RPBE on rescaled r2SCAN geometries run on RhAl (rhodium aluminide) [Pm-3m], freestanding 0.63-nm-thick (110)-oriented thin film, 3 atomic layers, with 8 H atoms/nm² adsorbed in an ordered layer on the top face, 300 K, current along [1-10] (remark: not checked against measurements) finished: ballistic conductance per width (Fermi level shifted by -0.2 eV) = 4.77 G₀/nm, ballistic conductance per width (Fermi level shifted by -0.1 eV) = 5.16 G₀/nm, ballistic conductance per width (Fermi level shifted by +0.1 eV) = 4.41 G₀/nm, ballistic conductance per width (Fermi level shifted by +0.2 eV) = 4.03 G₀/nm
RPBE on rescaled r2SCAN geometries run on Ir (iridium) [Fm-3m], freestanding 0.67-nm-thick (111)-oriented thin film, 3 atomic layers, with 7.8 O atoms/nm² adsorbed in an ordered layer on the top face, 300 K, current along [1-21] (remark: not checked against measurements; functionals differ widely on its moments) finished: ballistic conductance per width = 13.3 G₀/nm, ballistic conductance per cross-sectional area = 1.54 ×10¹⁵ S/m², ratio to the bulk's ballistic conductance per area = 0.777, ratio to the bulk's conductivity (at the same constant relaxation time) = 0.483, ratio to the clean film's ballistic conductance (along the same crystal direction) = 0.761
DFT-r2SCAN run on RuAl (ruthenium aluminide) [Pm-3m], freestanding 1.9-nm-thick (110)-oriented thin film, 9 atomic layers, 300 K, current along [001] (remark: not checked against measurements; magnetic here, unlike the bulk, perhaps spuriously; functionals differ widely on its moments) finished: ballistic conductance per width = 28.8 G₀/nm, ballistic conductance per cross-sectional area = 1.18 ×10¹⁵ S/m², ratio to the bulk's ballistic conductance per area = 0.928, ratio to the bulk's conductivity (at the same constant relaxation time) = 0.753, share of the ballistic conductance in the majority spin channel = 50 %
DFT-r2SCAN run on Mo [Im-3m], free-standing 1.78 nm thick (110) film, 8 atomic layers, 300 K, current along [001] (remark: not checked against measurements) finished: ballistic conductance per width (Fermi level shifted by -0.2 eV) = 30.7 G₀/nm, ballistic conductance per width (Fermi level shifted by -0.1 eV) = 30.4 G₀/nm, ballistic conductance per width (Fermi level shifted by +0.1 eV) = 31.1 G₀/nm, ballistic conductance per width (Fermi level shifted by +0.2 eV) = 32.2 G₀/nm
DFT-r2SCAN run on Cu (copper) [Fm-3m], freestanding 0.72-nm-thick (100)-oriented thin film, 4 atomic layers, with 7.8 N atoms/nm² adsorbed in an ordered layer on the top face, 300 K, current along [001] (remark: not checked against measurements; the adsorbed layer is unstable against desorbing as molecules) finished: ballistic conductance per width (Fermi level shifted by -0.2 eV) = 5.80 G₀/nm, ballistic conductance per width (Fermi level shifted by -0.1 eV) = 5.31 G₀/nm, ballistic conductance per width (Fermi level shifted by +0.1 eV) = 5.13 G₀/nm, ballistic conductance per width (Fermi level shifted by +0.2 eV) = 5.08 G₀/nm
DFT-r2SCAN run on TiSi2 (titanium disilicide) [Fddd], freestanding 1.7-nm-thick (001)-oriented thin film, with a the shortest axis and c the longest, 8 atomic layers, 300 K, current along [1-10] (remark: not checked against measurements) finished: ballistic conductance per width (Fermi level shifted by -0.2 eV) = 10.0 G₀/nm, ballistic conductance per width (Fermi level shifted by -0.1 eV) = 10.0 G₀/nm, ballistic conductance per width (Fermi level shifted by +0.1 eV) = 11.8 G₀/nm, ballistic conductance per width (Fermi level shifted by +0.2 eV) = 12.9 G₀/nm
RPBE on rescaled r2SCAN geometries run on Rh (rhodium) [Fm-3m], freestanding 1.32-nm-thick (111)-oriented thin film, 6 atomic layers, 300 K, current along [1-21] (remark: not checked against measurements; functionals differ widely on its moments) finished: ballistic conductance per width = 30.9 G₀/nm, ballistic conductance per cross-sectional area = 1.79 ×10¹⁵ S/m², ratio to the bulk's ballistic conductance per area = 0.795, ratio to the bulk's conductivity (at the same constant relaxation time) = 0.631
PBEsol + non-self-consistent spin-orbit coupling on rescaled r2SCAN geometries run on MoP (molybdenum phosphide) [P-6m2], freestanding 0.84-nm-thick (10-10)-oriented thin film, 6 atomic layers, unlike faces with the top one P-terminated, with 9.7 Cl atoms/nm² adsorbed in an ordered layer on the top face, 300 K, current along [1-210] (remark: not checked against measurements; the adsorbed atoms are so close that they probably repel and overlap) finished: ballistic conductance per width = 7.48 G₀/nm, ballistic conductance per cross-sectional area = 0.695 ×10¹⁵ S/m², ratio to the bulk's ballistic conductance per area = 1.11, ratio to the bulk's conductivity (at the same constant relaxation time) = 0.675, ratio to the clean film's ballistic conductance (along the same crystal direction) = 0.949